DFT results

Calculations on Sc2ZrAg in P4/mmm with r²SCAN yield a Sc–Ag nearest-neighbor distance of 2.99 Å and a Sc–Zr nearest-neighbor distance of 3.21 Å.

Calculations on NaCl·H2O in Pmma with r2SCAN with spin–orbit coupling yield a spin-orbit-induced spin splitting in the valence band of 0.00 meV, a valence-band spin-splitting coefficient α of 0.00 eV Å, an energy separation of the spin-split conduction bands of 0.00 meV and a k-linear conduction-band spin-splitting coefficient of 0.00 eV Å.

Calculations on La2AcPuO8 in P2/m with r²SCAN yield a me* (DOS) of 3.8 m_0, a Nc at 300 K of 1.9e+20 cm⁻³, an energy offset of the next same-spin conduction band of 0.23 eV, an energy of the opposite-spin conduction band minimum above the CBM of 0.21 eV, a valence-band hole effective mass of 1.9 m_0 and a mdh* of 2.5 m_0.

With r²SCAN, we obtain for MgAuGa2 in Cmcm an enthalpy of formation of -0.3 eV/atom.

Calculations on KMnCl2F in P4/mmm with r2SCAN+U yield a me* (DOS) of 0.44 m_0, a Nc at 300 K of 7.2e+18 cm⁻³, an energy offset of the next same-spin conduction band of 0.14 eV, a valence-band hole effective mass of 4.3 m_0, a mdh* of 13 m_0 and an effective density of states in the valence band at 300 K of 1.1e+21 cm⁻³.

With r²SCAN, we obtain for ScHf3N4 in Pm-3m a L* (CIELAB colour) of 97, an a* coordinate in CIELAB color space of -5, a b* (CIELAB color) of 13 and a CIELAB chroma C* of 14.

Calculations on HfNbGeC in P-3m1 with r²SCAN yield a Hf 5d PDOS at EF (states/eV/Hf atom) of 0.41, a Nb 4d PDOS at EF (states/eV/Nb atom) of 0.56, a Ge 4s PDOS at EF (states/eV/Ge atom) of 0.024, a Ge 4p PDOS at EF (states/eV/Ge atom) of 0.30 and a C 2p PDOS at EF (states/eV/C atom) of 0.077.

Calculations on LaRh4Ga6 in P-6m2 with r²SCAN yield a R at λ = 450 nm of 51 %, a R at λ = 550 nm of 60 %, a R at λ = 633 nm of 62 % and a R at λ = 650 nm of 62 %.

With r²SCAN, we obtain for Sc2WMoC3 in Cm an Im ε_inter at ħω = 3 eV of 12 and an Im ε_inter at ħω = 5 eV of 9.4.

With r²SCAN, we obtain for TiMoN2 in P4/mmm (remark: metallic, and in good metals electrons carry most of the heat) a Pugh ratio (K/G) of 2.11, a vl of 8.07 km/s, a sound velocity vT (shear mode) of 4.35 km/s, an average speed of sound of 4.86 km/s, a TD of 674 K and a minimum lattice thermal conductivity of 2.0 W/(m·K).

Calculations on rock-salt LaAs in Fm-3m with r2SCAN+rVV10 yield an ε1 at 633 nm of 8.2 and an imaginary permittivity ε″ at 633 nm of 8.6.

With r²SCAN, we obtain for Mn3Rh13 in Amm2 an average Bader volume of Mn of 10.2 Å³ and an average Bader volume of Rh of 14.5 Å³.

With r²SCAN, we obtain for CsCl-type cerium monophosphide an average Bader volume of Ce of 20.0 Å³ and an average Bader volume of P of 24.6 Å³.

With r²SCAN, we obtain for CaAl2Si2 in P-3m1 a magnitude of CQ(Al) of 1.37 MHz, a highest zero-field quadrupole resonance frequency of the Al nuclei of 0.410 MHz and a main component Vzz of the EFG tensor at Si of -0.01 ×10²¹ V/m².

With r²SCAN, we obtain for CeNi in Cmcm an enthalpy of formation of -0.3 eV/atom. Experiment gives it a formation enthalpy of -60.6 kJ/mol (298 K, high temperature calorimetry).

With r²SCAN, we obtain for Ti2Pt3Zn in C2/m a C44 of 144 GPa, a C55 of 78.7 GPa, a C66 of 112 GPa, a C15 of -3.3 GPa, a C25 of 14.5 GPa and a C35 of -19.3 GPa.

With HSE, we obtain for Sr3PbSe4 in Pmmm a calculated smallest valence-to-conduction band separation at the same k-point of 2.62 eV, a calculated band gap including spin-orbit coupling of 1.98 eV and a calculated minimum direct band gap with spin-orbit coupling of 1.98 eV.

Calculations on Ba2CuGe2Si in Fmmm with r²SCAN yield a magnitude of CQ(Ge) of 31.0 MHz, a highest zero-field quadrupole resonance frequency of the Ge nuclei of 5.13 MHz, a main component Vzz of the EFG tensor at Si of 2.49 ×10²¹ V/m² and a (Vxx − Vyy)/Vzz at the Si site of 0.01.

Calculations on BaAg3Si2 in C2/m with r²SCAN yield a dip position in the reflection spectrum of 410 nm and a reflectance at the dip of 39 %.

Calculations on Al2CrO5 in C2/c with HSE yield a calculated bandgap energy of 2.1 eV.

With r²SCAN, we obtain for LiIn(CN2)2 in Pbcn a Pugh ratio (K/G) of 2.82, a vl of 5.49 km/s, a sound velocity vT (shear mode) of 2.69 km/s, an average speed of sound of 3.02 km/s, a TD of 395 K and a minimum lattice thermal conductivity of 1.2 W/(m·K).

Calculations on Ti3Nb4Mo2 in C2/m with r²SCAN yield a Ti–Mo nearest-neighbor distance of 2.67 Å, a Nb–Mo nearest-neighbor distance of 2.71 Å and a Ti–Nb nearest-neighbor distance of 2.79 Å.

With HSE, we obtain for Ca3Fe4P4 in I-43m a calculated smallest valence-to-conduction band separation at the same k-point of 1.15 eV.

With r²SCAN, we obtain for MgCoGa in Imma a site-projected magnetic moment of Mg of -0.04 Bohr magnetons and a site-projected magnetic moment of Co of 1.52 Bohr magnetons.